First-principles data

Formula & Case & Theory & Remark & s-projected atomic spin population (PAW sphere) [electrons] & p-orbital spin population in the atom's PAW sphere [electrons] \\
\hline
amorphous InGaZnO4 of low density (5.24 g/cm³) & O atom (neighbours Ga at 1.84 Å (which has 4 O), Ga at 1.89 Å (3 O), Zn at 1.99 Å (4 O); 2.87 Å from the defect) at an O vacancy (charge +1; the missing O was bonded to 2 Ga and 1 Zn; nearest metals Ga at 1.7 Å, Ga at 1.8 Å, Zn at 3.3 Å, Ga at 3.9 Å and In at 3.9 Å) & r2SCAN meta-GGA & a learned potential made the glass; this form is never the stable one in HSE06 & 0.008 & 0.041 \\